{"formula": "tetragonal InHg", "sg": "I41md, tetragonal", "xc": "DFT (r2SCAN)", "intermediate principal plasma energy normalized to the largest": 0.86, "solar-weighted absorptance of a planar surface [%]": 19, "visible light transmittance of a film 10 nm thick [%]": 17, "localised surface plasmon Q factor (−ε1/ε2) for 633 nm light": 1.20, "reflectance (633 nm) [%]": 80, "reflectance difference between polarizations at 633 nm [points]": 6}
{"formula": "Ca2Al3", "sg": "Cmcm", "xc": "DFT (r2SCAN)", "intermediate principal plasma energy normalized to the largest": 0.64, "solar-weighted absorptance of a planar surface [%]": 39, "localised surface plasmon Q factor (−ε1/ε2) for 1064 nm light": 0.11, "reflectance (1064 nm) [%]": 58, "reflectance difference between polarizations at 1064 nm [points]": 48}